Calculated properties

rMS-RPBEl run on HfTi2MoN4 (space group P-3m1), neutral Hf-on-Ti antisite, 32-atom cell, from the pure elements (remark: doubtful: it includes the strain energy of another functional's geometry) finished: E_form = 0.4 eV
MACE-MPA-0+D3(BJ) (machine-learned potential) run on Ag1 As2 Cu1 Sr2 (space group P-6m2, hexagonal), neutral arsenic-site vacancy (V_As) (next to 3 Cu), relative to the pure elements, supercell of 24 atoms finished: E_form = 3.7 eV
rMS-RPBEl run on I6 K1 Pb2 Rb1 (space group R3, rhombohedral), neutral hydrogen interstitial (Hᵢ), relative to the pure elements, supercell of 30 atoms (remark: doubtful: it includes the strain energy of another functional's geometry) finished: E_form = 2.4 eV
rMS-RPBEl run on Mo3 S4 Se6 W2 (space group Cm, monoclinic), neutral selenium antisite on the tungsten site (Se_W) (next to 2 S and 4 Se), relative to the pure elements, supercell of 30 atoms (remark: doubtful: it includes the strain energy of another functional's geometry) finished: E_form = 5.3 eV